Computed values

Sc5Al3N8 (space group P-4) was studied in r²SCAN, where its unit-cell parameter a equals 4.715 Å and its c lattice constant equals 9.239 Å.